La<sub>3</sub>Sn in Pm-3m
functional: DFT-PBE
C<sub>44</sub>: 29.83 GPa
directionally averaged bare plasma frequency: 4.042 eV
orientationally averaged ρλ figure of merit: 11.73 10⁻¹⁶ Ω m²
ν<sub>H</sub>: 0.268
longitudinal sound velocity v<sub>l</sub> (polycrystalline): 3.294 km s⁻¹
v<sub>t</sub> (polycrystal): 1.854 km s⁻¹

TiPt<sub>3</sub>Si<sub>3</sub>Ge in Pm
functional: MACE-MPA-0 (machine-learned potential)
lowest optical phonon frequency at Γ (imaginary shown as negative): 63.89 cm^-1

BaCaOSe in P4/mmm, at p = 4.5 GPa
functional: DFT-PBE
lattice parameter a: 3.920 Å
cell parameter along the c axis: 6.162 Å
density: 4.777 g/cc
avg. NN distance r<sub>NN</sub>: 2.772 Å
distance from calcium to the closest atom in its first coordination shell: 2.772 Å
longest center-to-vertex distance in the Ca coordination polyhedron: 3.081 Å

TlGaF<sub>4</sub> in I-4m2
functional: HSE06@PBE
theoretical band gap: 5.49 eV